| Formula | Theory | Result |
|---|---|---|
| junction between In0.375Ga0.625P0.5Sb0.5 and InAs, (001) orientation, at the in-plane lattice constant of InAs0.5625P0.4375 | HSE06 with spin–orbit coupling | conduction band offset ΔE_c (positive if lower in In0.375Ga0.625P0.5Sb0.5) -0.680 eV; valence band offset ΔE_v (positive if lower in InAs) 0.229 eV; theoretical energy gap of In0.375Ga0.625P0.5Sb0.5 0.764 eV; theoretical energy gap of InAs 0.314 eV |
| Si0.0625Ge0.875Sn0.0625/Si0.75Ge0.25 on Si0.75Ge0.25(001) | HSE06 with spin–orbit coupling | conduction band offset ΔE_c (positive if lower in Si0.0625Ge0.875Sn0.0625) -0.270 eV; valence band offset ΔE_v (positive if lower in Si0.75Ge0.25) 0.841 eV; theoretical energy gap of Si0.0625Ge0.875Sn0.0625 0.450 eV; theoretical energy gap of Si0.75Ge0.25 1.020 eV |